Computed values

We ran r2SCAN on Ta5Si3 on 4H-SiC(000-1) and found that its interfacial energy σ is 2.57 J/m².
We ran r2SCAN on Nb3Pb on c-BN(001) and found that its interfacial energy σ is 3.12 J/m².